According to r2SCAN with semicore states, a Ga atom (bonded to 5 O at 1.90 to 2.00 Å) in a-Ga₂O₃ (non-defective cell, melt-quench realization 6) (remark: such values missed their lab check; a learned potential made the glass) has a NQCC C_Q for Ga-71 of 23.6 MHz.